First-principles data

amorphous InGaZnO4 cooled from the melt at 270 K/ps, O atom (bonded to 2 In and 1 Zn; 3.45 Å from the defect) at an O vacancy holding one H (charge -1; as H on metal; the missing O was bonded to 1 In and 3 Zn; nearest metals In at 1.6 Å, In at 1.8 Å, Zn at 2.0 Å, Zn at 3.6 Å and In at 3.9 Å) by r²SCAN (remark: such values missed their lab check; a learned potential made the glass; metals trap two of the electrons, and in HSE06 such forms are almost never as stable as charge +1; includes a lasting rearrangement of the glass) => electric quadrupole coupling constant C_Q of the O-17 nucleus 3.60 MHz, EFG asymmetry parameter η 0.89
TaI5 adsorbed on α-cristobalite SiO2(101) with 4.9 × 10¹⁴ single silanols per cm², coverage 0.61 per nm², intact by r2SCAN+rVV10 => surface deformation energy 0.42 eV, molecular deformation energy on adsorption 0.47 eV, interaction energy of adsorbate and substrate frozen in their adsorbed geometries -2.02 eV, nonlocal dispersion contribution to the adsorption energy -0.56 eV, adsorption ΔZPE 0.01 eV, highest adsorbate harmonic frequency 203 cm^-1
(2×2)-O_hcp/Ru(0001) at θ_O = 0.25, N atom (bonded to H, C and N; donating an H bond to O) of intact adsorbed 1,2,4-triazole, coverage 0.99 per nm² by r2SCAN ΔSCF on r2SCAN+rVV10 geometries (remark: not checked against measurements) => core-level N 1s binding-energy shift (relative to N bonded to H, C and N in gaseous triazole, after adding the adsorbate-free surface's work function) -1.60 eV, initial-state part of the N 1s shift (relative to N bonded to H, C and N in gaseous triazole, after adding the adsorbate-free surface's work function) 0.96 eV, final-state (screening) part of the N 1s shift (relative to N bonded to H, C and N in gaseous triazole, after adding the adsorbate-free surface's work function) -2.56 eV